DFT results

Q: What does r²SCAN give for Bi₅NiPd₁₀Te₇ (P3m1)?
A: The formation enthalpy is -0.32 eV/atom.

Q: What does r²SCAN give for ScNiB₄ (Pbam)?
A: The formation enthalpy is -0.60 eV/atom.